First-principles data

AM05 run on RbIBr2 (R-3m) finished: θ_D^el = 99.00 K
MACE-MPA-0+D3(BJ) (machine-learned potential) run on K-Li-Bi compound KLi2Bi (Pmmn, orthorhombic) finished: θ_D^el = 192.3 K
HSE12 run on RbNa4CuO2Se (P4/mmm) finished: θ_D^el = 278.3 K
DFT (PBEsol) run on hafnium niobium tantalum carbide (HfNbTa2C4) (P2/m, monoclinic) finished: θ_D^el = 619.1 K
BLYP+SOC run on cesium copper bromide (Cs4CuBr3) (Cmmm, orthorhombic) finished: θ_D^el = 102.6 K
DFT (PBEsol) run on HfPtAg2 (I4/mmm) finished: θ_D^el = 250.5 K
DFT (PBEsol) run on molybdenum carbide (Mo4C3) (Cmmm, orthorhombic) finished: θ_D^el = 689.6 K
HSE06 hybrid DFT run on Au-Cu-Zn compound AuCu2Zn (P4/mmm, tetragonal) finished: θ_D^el = 267.7 K
DFT (PBEsol) run on MgAgAsO4 (Cmcm, orthorhombic) finished: θ_D^el = 398.4 K
DFT (PBEsol) run on HfNbBN (R3m, rhombohedral) finished: θ_D^el = 565.6 K
DFT (PBEsol) run on Zr-Ru-Au compound ZrRuAu2 (P4/mmm, tetragonal) finished: θ_D^el = 308.6 K
DFT (PBEsol) run on strontium tungsten oxide (Sr2WO5) (C2/c, monoclinic) finished: θ_D^el = 395.3 K
DFT (PBEsol) run on cadmium mercury zinc sulfide (CdHgZn2S4) (P-42m, tetragonal) finished: θ_D^el = 250.8 K
DFT (PBEsol) run on rubidium lanthanum thallium iodide (RbLaTl2I6) (R3, rhombohedral) finished: θ_D^el = 62.97 K
DFT (PBEsol) run on Pb5Te3SSe (Cm, monoclinic) finished: θ_D^el = 192.6 K
HSE06 hybrid DFT run on Ta-Au-Cu compound TaAuCu (P-6m2, hexagonal) finished: θ_D^el = 299.2 K